hybrid DFT (HSE06) run on MgZnO2 (space group Pmc2_1), Re incorporated on the Mg sublattice (Re_Mg), atomically ordered alloy finished: highest stable charge = 4 e, lowest stable charge = 0.00 e
HSE06 on r2SCAN geometries run on amorphous In-Ga-Zn-O (In:Ga:Zn = 1:2:1), O atom (bonded to 1 In, 1 Ga and 1 Zn; 2.90 Å from the defect) at interstitial H (charge -1; as H on metal; nearest metals Ga at 1.6 Å, Zn at 2.6 Å, Ga at 2.8 Å, Zn at 2.9 Å and In at 3.0 Å) (remark: such values missed their lab check; a learned potential made the glass; usually not the lowest form at this charge; includes a lasting rearrangement of the glass) finished: quadrupole coupling C_Q of ¹⁷O = 3.30 MHz
binary-encounter-Bethe (BEB) theory on G0W0 levels//ωB97X-D3(BJ) run on gaseous NbH, name: niobium monohydride (remark: not checked against measurements) finished: peak total electron-impact ionization cross section = 8.10 Å², electron energy at the peak of the ionization cross section = 52 eV
r2SCAN on HSE06 geometries run on β-SiC, C–C complex (C_Si–C_Si), 3C polytype, charge +1, spin 1/2, about Cs symmetry, nucleus: C with 3 C at 1.52 to 1.53 Å, part of the defect, 2.69 Å from the atom with the most spin finished: net spin on the atom (in its Voronoi cell) = -0.016 electrons
r2SCAN+rVV10 run on hydroxylated α-Al2O3(0001) surface with 15.3 bridging OH groups per nm², band of the symmetric Al-O stretch of OH bonded to two Al and Ru (mixed with the Al-O stretch of O bonded to two Al and Ru; one mode per cell) at the reacting site after the step O-H* + RuCp2 → O-Ru(C5H5)* + CpH, simulation cell of 1.4 nm² (remark: the product may have lower forms) finished: mean length of the stretching bonds = 1.855 Å, Cartesian force constant between the bond's two atoms (along the bond) = 8.0 eV/Å²
ωB97M-V/SMD//B3LYP-D4 with no outer waters run on Mn(C2H5O7P2)(OH)(H2O)3⁻ (aq), octahedral, quintet, ligand bound by 2 phosphoryl O, protonated at alcohol O and phosphoryl O; ligand, in any protonation state: 1-hydroxyethane-1,1-diphosphonate finished: intrinsic atomic orbital charge on Mn = 1.67 e, intrinsic atomic orbital charge on the 1-hydroxyethane-1,1-diphosphonate ligand = -2.29 e, mean intrinsic atomic orbital charge per water ligand = 0.06 e, intrinsic atomic orbital charge on the hydroxide ligand = -0.55 e, intrinsic atomic orbital charge on the most positive H = 0.440 e, spin population on Mn = 3.85
DFT (PBEsol) run on adsorbate-free Ru(0001), band of the skeletal bend at C bonded to O and W (mixed with the skeletal bend at C bonded to O, two Ru and W; skeletal bend at W bonded to five C and four Ru; the lower in wavenumber of 2 such; 2 modes per cell) at the reacting site before the step W(CO)5* → W(CO)4* + CO* (earlier: W(CO)6 dissociates at its bond to CO), simulation cell of 1.0 nm² (remark: such values missed their lab check in r2SCAN+rVV10) finished: harmonic wavenumber (intensity-weighted mean) = 363 cm-1
rev-vdW-DF2 run on α-cristobalite SiO2(101) surface with 4.9 single silanol groups per nm², band of the antisymmetric C-H stretch of CH3 bonded to Si (6 modes per cell) at the reacting site before the step O-SiMe3* + [AlMe2(OiPr)]2 → O-Al2Me3(OiPr)2* + SiMe4 (earlier: SiMe3(NMe2) binds at O-H and loses NMe2 as HNMe2), simulation cell of 1.6 nm² (remark: such values missed their lab check in r2SCAN+rVV10) finished: harmonic wavenumber (intensity-weighted mean) = 3010 cm-1